DFT results

Calculations on a (010) slab of Ag3F7Si (Cm, monoclinic) (terminated by Ag over 2 F, from the bulk band edges) with r²SCAN yield an E_vac − E_CBM of 5.9 eV.
With r²SCAN, we obtain for a (110) slab of AlCrO6Ta (P42nm, tetragonal) (terminated by 3 O over Al2Cr2Ta2O6, from the bulk band edges) an E_vac − E_CBM of 6.5 eV.
Calculations on a (210) slab of zinc blende MgTe (terminated by a half-occupied layer of Mg over Te, from the bulk band edges) with HSE06 yield an E_vac − E_CBM of 3.9 eV.
Calculations on a (101) slab of LaOPZn (P4/nmm, tetragonal) (terminated by La over ZnO, from the bulk band edges) with HSE06 yield an E_vac − E_CBM of 1.7 eV.
With HSE06, we obtain for a (101) slab of Cs2HgO2 (I4/mmm, tetragonal) (terminated by Cs over O, from the bulk band edges) an E_vac − E_CBM of 0.4 eV.
Calculations on a (0001) slab of B10H10Li2 (P6422, hexagonal) (terminated by 2 H over Li, from the bulk band edges) with r²SCAN yield an E_vac − E_CBM of 1.7 eV.
With HSE06, we obtain for a (110) slab of Al4CN2O (I-42m, tetragonal) (terminated by Al2N2 over Al2CO, from the bulk band edges) an E_vac − E_CBM of 2.8 eV.
Calculations on a (111) slab of Ga3Ru (P42/mnm, tetragonal) (terminated by 2 Ga over Ru, from the bulk band edges) with r²SCAN yield an E_vac − E_CBM of 4.0 eV.
Calculations on a (001) slab of K2P2S7Sm (C2, monoclinic) (terminated by K over S, from the bulk band edges) with r2SCAN+rVV10 (remark: 4f levels left out) yield an E_vac − E_CBM of 2.4 eV.
Calculations on a (110) slab of C12H8Cl2CoN4S2 (P-1, triclinic) (terminated by a half-occupied layer of H over H, from the bulk band edges) with r2SCAN+rVV10 yield an E_vac − E_CBM of 3.8 eV.
Calculations on a (010) slab of Au3F8 (P21/c, monoclinic) (terminated by F over Au, from the bulk band edges) with r2SCAN+rVV10 yield an E_vac − E_CBM of 7.2 eV.
With HSE06, we obtain for a (20-1) slab of Ag2Al2SeTe3 (C2, monoclinic) (terminated by Ag over Se, from the bulk band edges) an E_vac − E_CBM of 3.6 eV.